Simulation summary

Q: What does DFT-HSE06 give for near-interface V_Ge in a SiO2/Si0.75Ge0.25(110) stack (Si0.75Ge0.25 strained to the Si lattice) (4.8 Å deep in Si0.75Ge0.25 from interface 1, site coordinated by 1 Ge and 3 Si) (remark: one site in one model; a nearby site is lower; a lower state of another sort isn't counted; the carrier is trapped on other atoms nearby; this method missed its lab check; includes rebonding)?
A: The vertical charge transition level above the Si0.75Ge0.25 VBM (charge 0 → -1) is 0.71 eV, the reorganisation energy released in charge state -1 after vertical charge transition from 0 is 0.21 eV, the vertical charge transition level above the Si0.75Ge0.25 VBM (charge -1 → 0) is 0.08 eV, the reorganisation energy released in charge state 0 after vertical charge transition from -1 is 0.42 eV and the offset ΔQ of the potential energy minima in the configuration coordinate diagram, 0/-1 is 10.8 amu^½ Å.